1. cubic zirconia: RPBE unit-cell parameter a 5.150 angstrom; vs measured: a = 5.08 Å (fluorite)